crystal	symmetry	system	theory	remark	distance from the Pd atom to its nearest neighbour, C (charge 0) [Å]	displacement of the Pd atom from the lattice site (charge 0) [Å]	distance from the Pd atom to its nearest neighbour, C (charge -1) [Å]	displacement of the Pd atom from the lattice site (charge -1) [Å]
C	Fd-3m	Pd on C's site	r2SCAN meta-GGA	this charge state isn't settled	1.82	0.23	1.87	0.00